First-principles data

FeTaTe3 (P2_1/m, #11) was studied in r2SCAN+rVV10, where its theoretical bandgap energy equals 0.07 eV.

Within r2SCAN+DMFT at 600 K with no U on the anions, paramagnetic, As2Ni5O12 (P-1, #2) (double counting: following, kelvin: 600) is found to have a paramagnetic DMFT band gap of 0.0 eV, a DMFT long-time local moment along one axis in the paramagnetic state, maximum over sites of 1.40 Bohr magnetons and a maximum instantaneous local moment along a single axis (DMFT) of 1.61 Bohr magnetons.

Within PBEsol, the (001) surface of MoNTa (P4/nmm, #129) is found to have a work function of 2.74 eV.

Within r²SCAN, B4Mn2Ta (Immm, #71) is found to have a maximum local magnetic moment of 2.36 Bohr magnetons, a magnetization of 0.878 T, a magnitude of the spin polarization at the Fermi level of 19 % and an energetic preference for ferromagnetism over the lowest-lying alternative ordering of 61 meV per magnetic atom.

Within r²SCAN, AlCNSi (Pca2_1, #29) is found to have a bulk modulus B0 of 218 GPa.

The (105) surface of ThCr2Si2-type Co2LaSi2 was studied in r²SCAN, where its E_surf equals 1.50 J/m².

Within r²SCAN, Cu7Ni (Fm-3m, #225) is found to have a shear modulus of 63 GPa and an elastic modulus of 168 GPa.

double perovskite barium manganese tungstate (Fm-3m, #225) was studied in HSE06, where its magnetic moment equals 0.00 μB/atom.